DFT results

1. BaMg2Sb2 (P-3m1, trigonal): WC theoretical energy band gap 0.8 eV
2. TiPt2Al (P4mm, tetragonal): PBEsol (remark: without LO-TO splitting) top zone-centre optical mode 313 cm-1